α-quartz SiO₂ (#154), substitutional Zn impurity at the Si site, charge -1, spin 1/2, about C2 symmetry, nucleus: Zn with 4 O at 1.84 to 1.86 Å, part of the defect, 1.84 Å from the atom with the most spin by PBEsol on HSE06 geometries (remark: the isotropic part lacks core polarization) → isotropic hyperfine coupling constant of ⁶⁷Zn -29.0 MHz, b(⁶⁷Zn) (hyperfine convention A∥ = a + 2b) -16.8 MHz
Ru(PF₃) on Ru(0001) with 9.8 preadsorbed O atoms per nm², supercell area of 1.02 nm² by r2SCAN+rVV10//rev-vdW-DF2 (remark: the same calculation in rev-vdW-DF2 missed its lab check on clean surfaces) → formation energy relative to Ru(s), HF(g), PH₃(g) and H₂(g) -1.21 eV
gaseous c-Si5H10, name: cyclopentasilane by CCSD(T)//ωB97X-D3(BJ) (remark: not checked against measurements) → vertical detachment energy of the anion 0.58 eV
Si(100)-p(2×2) (clean, buckled dimers), C atom (in C2H6N; bonded to 3 H and N; 2.1 Å above the adsorbate-free surface's top heavy atom) of reacted Sn(NMe2)4 (split into C6H18N3Sn (on Si) and C2H6N (on Si)), surface coverage 0.85 nm⁻² by r2SCAN on r2SCAN+rVV10 geometries (remark: other products may be lower) → Bader atomic charge q(C) in the electronic ground state 0.38 e, Bader charge on C in the core-hole state, including the charge of the hole -0.76 e, screening electrons gained by the adsorbate with the core hole (Bader count, which overstates charge transfer) 0.20
silicon-doped ZrO₂, monoclinic P21/c polymorph, 6.25% cation-site doping, Zr₃₀Si₂O₆₄ SQS supercell, one configuration, matched to the polar phase's (111) plane at -2% biaxial strain, own lowest-energy orientation by r2SCAN+rVV10 (remark: the monoclinic phase is strongly distorted) → cell volume normalized per cation site 34.81 Å^3, average in-plane stress (positive = tensile, negative = compressive) -1.5 GPa
a-InGaZnO₄, O atom (bonded to 1 In, 1 Ga and 1 Zn; 2.65 Å from the defect) at an O vacancy holding two H (charge +2; as one H on metal and a hydroxyl; the missing O was bonded to 2 Ga and 1 Zn; nearest metals Ga at 2.0 Å, Zn at 2.1 Å, Ga at 2.5 Å, Ga at 3.1 Å and In at 3.4 Å) by DFT-r2SCAN (remark: not checked against measurements; a learned potential made the glass; without the cell's charged background, about 0.2 eV higher per unit of positive charge; with the core hole its sign may differ) → initial-state oxygen 1s core-electron binding energy minus its mean value in the film without defects 0.27 eV, initial-state O 1s core-level binding energy shift relative to the same atom in the defect-free structure 0.41 eV
Si₀.₅Ge₀.₅(100)-(2×1):H (one H per dimer atom), etch step (*GeH)(*Si)2SiF + HF(g) → (*Si)2SiF2 + *GeH2 (HF breaking the Si-Ge dimer bond), Si site with initial bond lengths Si–F 1.62 Å, Si–Si 2.35 and 2.36 Å, Si–Ge 2.46 Å, cleavage of the 2.46 Å bond, 1.22 nm² surface cell by HSE06-D3(BJ)//r2SCAN+rVV10 (remark: r2SCAN+rVV10 missed its lab check on barriers; one random arrangement of the alloy) → E_act (adsorbed reactants → TS) 1.47 eV, E(TS) − E(separated reactants) 1.13 eV, backward activation energy Ea,b 2.47 eV
wurtzite ZnO (#186), substitutional Co impurity at the Zn site, charge +1, spin 2, about Cs symmetry, nucleus: O with 4 Zn at 1.96 to 2.00 Å, 3.2 Å from the atom with the most spin by r2SCAN on HSE06 geometries (remark: in a test radical the isotropic part was over 25% off the all-electron value) → isotropic hyperfine interaction with the oxygen-17 nucleus 0.62 MHz, anisotropic part b of the ¹⁷O hyperfine interaction (A∥ = a_iso + 2b) -0.18 MHz
otherwise H-covered 4H-SiC(0001), reaction B(CH3)3(g) → B(CH3)2* + CH3* (dissociative adsorption) at two neighbouring top atoms (bare Si and bare Si), 0.98 nm² supercell by ωB97M-V//r2SCAN+rVV10 (remark: r2SCAN+rVV10 missed its lab check on barriers; a spin crossing wasn't calculated) → barrier height referenced to the adsorbed state 0.08 eV, ΔE‡_rev 2.06 eV, max(Ej − Ei) over all states i and later states j of the reaction path 0.08 eV
OH on Mo(321) by RPBE//rev-vdW-DF2 (remark: the same calculation in rev-vdW-DF2 missed its lab check) → E_f (vs. H₂O(g), H₂(g)) -1.45 eV
NiSi (#62), substitutional Y impurity at the Ni site, rich limits from the elemental reference phases or the onset of spontaneous vacancy formation, neglecting secondary compound phases by optB86b-vdW on r2SCAN geometries (remark: not checked against measurements) → solution energy of Y under Ni-rich conditions, relative to bulk Y 3.26 eV, solution energy of Y under Si-rich conditions, relative to bulk Y 2.28 eV
isolated neutral C–Cl atom pair, lowest-energy state found, classical scattering from the repulsive branch, as a function of c.m. collision energy by scalar-relativistic CCSD(T) (remark: not checked against measurements) → transport cross section at 100 eV 2.01 Å², transport cross section at 300 eV 1.06 Å², transport cross section at 1000 eV 0.423 Å², transport cross section at 3000 eV 0.161 Å²
gaseous BBrI, name: bromoiodoboron by ωB97X-D3(BJ) → distance between B and Br 1.873 Å, distance between B and I 2.086 Å, ∠Br–B–I 126 degrees
the reactant complex of the gas-phase ligand exchange IrCp(CO)2 + AlCl3 → IrCl(CO)2 + AlCpCl2, singlet by PBE0-D3(BJ)//ωB97X-D3(BJ) (remark: not checked against measurements) → relative enthalpy ΔH at 298 K (isolated reactants taken as zero) -127.8 kJ/mol
non-crystalline Al₂O₃ with 7.2 surface OH groups per square nanometer, reaction O-H* + Hf(NMe2)4 → O-Hf(NMe2)3* + HNMe2 (Hf(NMe2)4 = tetrakis(dimethylamido)hafnium) at a full inhibitor layer of (dimethylamino)trimethylsilane (bound by SiMe3(NMe2) + H* → SiC3H9* + C2H7N; 2.7 per nm²), less one molecule per cell,, at a gas pressure of 10 Pa, in a 1.11 nm² simulation cell by transition-state theory on rev-vdW-DF2//r2SCAN+rVV10 (remark: not checked against measurements; one patch of a glass that a learned potential made; the slab has a lower form; with estimated vibrations) → log10 of the net rate per site in s⁻¹ at 150 °C, ignoring competing reactions -1.9, log10 of the net rate per site in s⁻¹ at 250 °C, ignoring competing reactions -2.8, log10 of the net rate per site in s⁻¹ at 350 °C, ignoring competing reactions -3.4
the reaction Mo((CH3)3CNH)(NH2)* + H* → Mo(NH2)* + (CH3)3CNH2* on Mo/N-terminated β-Mo2N(001) by rev-vdW-DF2 (remark: this method missed its lab check; the program warned about an electronic state; only an estimate, as no saddle converged) → activation energy relative to the separately adsorbed reactants 1.77 eV
gas-phase dissociation GaH2(OSiMe3)⁻ → GaH(OSiMe3) + H⁻ by ωB97M-V//ωB97X-D3(BJ) (remark: not checked against measurements) → ΔE of dissociation at 0 K 2.98 eV
gas-phase reaction AlH2(NH2) → AlH + NH3 by r2SCAN-D4//PBE0-D3(BJ) (remark: not checked against measurements; the program warned about an electronic state) → enthalpy of activation at 298 K (one step) 281.0 kJ/mol
alpha-LuAlB₄, structure optimized with r2SCAN, axes chosen so that b > a > c by r2SCAN + SOC + Boltzmann transport with a constant relaxation time (remark: the same calculation in r2SCAN missed its lab check on Hall coefficients for a constant mean free path; the mean Hall coefficient's sign depends on the scattering that is assumed; so anisotropic that a polycrystal's value can lie far from the mean) → low-field Hall coefficient R0 for H ∥ a at T = 295 K 4.05 ×10⁻¹⁰ m³/C, ordinary Hall coefficient for B ∥ b and ωcτ ≪ 1 at 295 K (RH < 0 for electrons) -2.31 ×10⁻¹⁰ m³/C, weak-field ordinary Hall constant at 295 K for a c-axis field (positive if hole-like) -8.07 ×10⁻¹⁰ m³/C, direction-averaged initial slope dρ_H/dB of the ordinary Hall resistivity at 295 K (negative if electron-like) -2.11 ×10⁻¹⁰ m³/C
single Fe atom on S-deficient freestanding monolayer 1H-NbS₂, one S atom removed from the top surface, adsorption from the upper side, relaxed by rev-vdW-DF2 (remark: the same calculation in r2SCAN+rVV10 missed its lab check) → height above the mid-plane of the sheet 1.81 Å
OH-terminated m-HfO₂(-111) (terminal OH: 2.3 nm⁻², bridging OH: 2.3 nm⁻²), C atom (bonded to 2 H, O and C) of intact adsorbed EtOH, surface coverage 0.76 nm⁻² by r2SCAN+rVV10 → d(C–H) 1.09 Å, d(C–O) 1.44 Å, bond length d(C-C) 1.51 Å, height h above the top non-H atom of the adsorbate-free slab 1.3 Å
SiH₂I(ads) → SiHI(ads) + H(ads) on Si-terminated NbSi₂(10-12) by rev-vdW-DF2 (remark: not checked against measurements; a bond is so stretched that an adsorbate may be little more than its pieces) → ΔE_rxn (species adsorbed separately) -0.18 eV
Si-O bond breaking by H₃PO₄(aq) in SiO₂ modeled as a SiF₃-OSi(OH)F₂ cluster, 3 additional explicit H₂O, etchant at 1 mol L⁻¹, associative reaction path by ωB97M-V/SMD//B3LYP-D4 (remark: this method missed its lab check) → Gibbs free energy of activation ΔG‡ at 25 °C for the greatest climb from the reactants or any previously reached minimum 47.6 kJ/mol, base-10 logarithm of the per-bond Eyring rate in s⁻¹ at 25 °C and an etchant concentration of 1 mol L⁻¹ 4.5, log10 k_Eyring (second order, per bond, k in L mol⁻¹ s⁻¹, dilute limit, 25 °C) 6.5
β-Si₃N₄(0001) surface with 6.0 NH₂ groups and 6.0 NH groups per nm², etch step (*N)2ZrF2 + HF(g) + H2O(g) → (*N)ZrF3 + *NH + H2O(g) (HF breaking the Zr-N back bond, with H2O as the proton's relay; once the site has reacted with 1 HF; Zr in place of the reacting Si atom; the site also has a dative bond to *NH; the site also has a dative bond to *NH2), cell area 1.50 nm² by HSE06-D3(BJ)//r2SCAN+rVV10 (remark: not checked against measurements; other bonds change too) → E(separated products) − E(separated reactants) at the best site found -1.27 eV
O in-diffusion at Al-terminated RuAl(100), O areal density 1.4 nm⁻², from the energetically preferred site in the top 2.15 Å to that 2.15–4.3 Å below the surface by rev-vdW-DF2 + harmonic transition-state theory (remark: not checked against measurements) → log₁₀(k/s⁻¹) at 200 °C 2.3, log₁₀(k/s⁻¹) at 300 °C 4.2, log₁₀(k/s⁻¹) at 400 °C 5.5
intermediate formed during In–O scission of the In₂O₃ model cluster In(OH)₂(H₂O)-OIn(OH)₂(H₂O) by aqueous HF, 3 further explicit waters, etchant at 1 mol/L, a path on which the metal first binds the new group; at this point: with the bond whole and a new group other than water on the metal by ωB97M-V/SMD//B3LYP-D4 → In-O Wiberg bond order (bond to the leaving group) 0.32, intrinsic atomic orbital partial charge on the central indium atom 1.59 e, partial charge on the leaving oxygen from intrinsic atomic orbital analysis -0.91 e, In-F WBO (newly formed bond) 0.42
a-In–Ga–Zn–O with cation ratio In:Ga:Zn = 1:3:2, In atom (bonded to 6 O at 2.10 to 2.40 Å), undefected host, quenched structure no. 3 by HSE06 on r2SCAN geometries (remark: such values missed their lab check, which had only other elements; a learned potential made the glass) → ¹¹⁵In quadrupolar coupling constant C_Q -186 MHz
SnS₂ on HfS₂ (antiparallel heterobilayer, AbC BaC stacking), stacking order: bottom → top, anions: uppercase, in-plane lattices: strained to match by HSE06-D3(BJ) on r2SCAN+rVV10 geometries (remark: not checked against measurements) → electrostatic potential step Δφ across the slab (vacuum above minus below) -34.6 mV
a free-standing (110) film of 6 cation layers cut from rutile (P42/mnm) TiO2, 2×1 cell, bare by one-shot HSE06 on r2SCAN+rVV10 orbitals and geometries (remark: not checked against measurements; one-shot gaps come out too wide in this compound; the k-mesh can miss a band edge) → average bulk-based EA of the two surfaces 4.33 eV
a free-standing (110) film of 6 cation layers cut from tetragonal (P42/nmc) ZrO2, indexed on a 3.6 × 3.6 × 5.2 Å cell, at -3% biaxial strain, bare by r2SCAN+rVV10 (remark: this method missed its lab check; it may have no barrier to the lower form; only metastable) → Δd_1,2/d_bulk (cation layers counted from the surface, average of both surfaces) 3.0 %, Δd_2,3/d_bulk (cation layers counted from the surface, average of both surfaces) 1.1 %, Δd_3,4/d_bulk (cation layers counted from the surface, average of both surfaces) 0.6 %
a proton bound to O at the head-to-tail 90° domain wall on (101) in tetragonal PbTiO3, charge +1, defect at (0.5, 0, 0.5) of the non-polar parent's cell, one defect per 89 Å² of wall by r2SCAN on r2SCAN+rVV10 geometries (remark: not checked against measurements; the periodic cell distorts the wall's potential step; uncorrected for its images' field, which can attract the wall) → binding energy between defect and domain wall, Eb > 0 for attraction 0.113 eV, absolute energy difference between the two domains 0.000 eV
the aqueous cleavage of the Si-H bond of Si-H on the dimer of a nine-atom cage cut from Si(100) and capped with H (a cluster model of silicon) by water, 3 further explicit waters, in pure water, associative path by ωB97M-V/SMD//B3LYP-D4 (remark: this method missed its lab check; in ωB97M-V/SMD it lies below a neighboring minimum, so is no barrier from that side) → free energy of TS1 with respect to the isolated reactants at 25 °C (Si–O formation with 2 H transfers) 116.5 kJ/mol